Simulation summary

When Si: the Si(001) surface with 1 Si and 4 H added, structure d87a42 is calculated with PBEsol, the energy relative to the starting structure is -0.03 eV.

We ran PBEsol on HfO2: polar orthorhombic HfO2 with 1 N, 1 Y and 1 H added, and 1 Hf and 1 O removed, in charge state −1, structure 0c189e and found that its energy relative to the starting structure is -0.50 eV.